First-principles data

[r2SCAN] Mg4GeTe3S2 in Cm: reciprocal of the direction-averaged inverse hole effective mass = 0.148 m0
[HSE06] Mo3Pb in Pm-3n, lattice fixed to that of Mo3Sn: theoretical E_gap = 0.00 eV
[PBEsol] La2PdZnO6 in R-3 (remark: without LO-TO splitting): highest Γ-point phonon frequency = 624 cm^-1
[LDA] rock-salt PbSe (remark: without LO-TO splitting): highest Γ-point phonon frequency = 57 cm^-1 [measured: zone-centre TO phonon = 44 cm⁻¹ (NaCl type, 77 K)]